compound & method & remark & result \\
\hline
amorphous Ge30S55Te15 & r²SCAN with HSE06's shift & a learned potential made the glass; this method failed a lab check: Tauc gap, between like materials & calculated optical band gap (Tauc) 1.63 eV \\
amorphous Ge22Se64Te14 & r2SCAN meta-GGA & a learned potential made the glass & static dielectric constant ε$_0$ 10.3 \\
glassy Si$_{24.2}$B$_{9.4}$La$_{7.4}$O$_{30.1}$N$_{28.9}$ & r2SCAN meta-GGA & a learned potential made the glass & static dielectric constant ε$_0$ 9.69 \\
amorphous Hf61Al39 oxide & r²SCAN+rVV10 & a learned potential made the glass & mass density (ρ) 7.558 g/cm3; modulus of elasticity in tension 151 GPa; mean number of nearest neighbours around a cation 5.65; bond length averaged over all bonds 2.008 Å; formation energy -3.55 eV per atom \\
glassy Si$_{28.2}$Al$_{6.2}$O$_{65.6}$ & HSE06 hybrid DFT & a learned potential made the glass & calculated electronic band gap taking tail states into account 6.32 eV \\
glassy Sn$_{14.9}$Ga$_{8.8}$In$_8$Mg$_{6.5}$O$_{61.7}$ & r²SCAN with HSE06's shift & a learned potential made the glass & real part of the refractive index at 633 nm 1.994 \\
glassy germanium-antimony-sulfur (30 at.% Ge, 33 at.% Sb and 37 at.% S) & r²SCAN with HSE06's shift & a learned potential made the glass & real part of the refractive index at 1550 nm 4.018 \\
glassy silicon-antimony-tellurium (13 at.% Si, 51 at.% Sb and 36 at.% Te) & r²SCAN with HSE06's shift & a learned potential made the glass & real part of the refractive index at 1550 nm 5.036 \\
amorphous Si82Y18 oxynitride with 39% N & r2SCAN meta-GGA & a learned potential made the glass & static dielectric constant ε$_0$ 8.04 \\
glassy germanium-arsenic-tellurium-selenium (32 at.% Ge, 27 at.% As, 27 at.% Te and 14 at.% Se) & r2SCAN meta-GGA & a learned potential made the glass & static dielectric constant ε$_0$ 17.4 \\
glassy B$_{23.4}$Zn$_{12.8}$Mg$_{7.9}$O$_{55.8}$ & r2SCAN meta-GGA & a learned potential made the glass & static dielectric constant ε$_0$ 7.53 \\
glassy Si$_{14.4}$Ca$_{14}$Al$_{11.6}$O$_{60.1}$ & r²SCAN with HSE06's shift & a learned potential made the glass & calculated optical band gap (Tauc) 6.14 eV; real part of the refractive index at 633 nm 1.628 \\
amorphous Si90Al10 oxide & r²SCAN with HSE06's shift & a learned potential made the glass & calculated optical band gap (Tauc) 7.37 eV; real part of the refractive index at 633 nm 1.478 \\
glassy arsenic-tellurium-selenium (15 at.% As, 35 at.% Te and 50 at.% Se) & r²SCAN+rVV10 & a learned potential made the glass & mass density (ρ) 4.979 g/cm3; modulus of elasticity in tension 15.9 GPa; mean number of nearest neighbours 2.25; bond length averaged over all bonds 2.562 Å; formation energy 0.0581 eV per atom \\
glassy In$_{32.3}$Ga$_{3.9}$Ge$_{3.1}$O$_{60.6}$ & r²SCAN with HSE06's shift & a learned potential made the glass & real part of the refractive index at 633 nm 2.091 \\
glassy germanium-arsenic-tellurium-sulfur (40 at.% Ge, 13 at.% As, 16 at.% Te and 31 at.% S) & r²SCAN+rVV10 & a learned potential made the glass & mass density (ρ) 4.285 g/cm3; modulus of elasticity in tension 29.9 GPa; mean number of nearest neighbours 2.92; bond length averaged over all bonds 2.438 Å; formation energy -0.0776 eV per atom \\